Computed values

Ga2Br4ICl (space group Cm) / rVV10 / GH: 9.65 GPa / Hill-averaged Young's modulus: 24.97 GPa / ν (Hill average): 0.294
Cd3Hg2Se5 (space group I-4m2), -1% uniaxial strain along [100] / DFT-PBEsol / mean atomic volume: 28.3 Å^3/atom